β-Si3N4(0001) with 6.0 NH2/nm² and 6.0 NH/nm², band of the symmetric N-H stretch of weakly hydrogen-bonded NH2 bonded to Si (3 modes per cell) at the reacting site before the step N-H* + Hf(OMe)4 → N-Hf(OMe)3* + MeOH, 1.5 nm² cell; DFT (PBEsol) (remark: not checked against measurements); IR intensity per cell with the field normal to the surface: 7.4 km/mol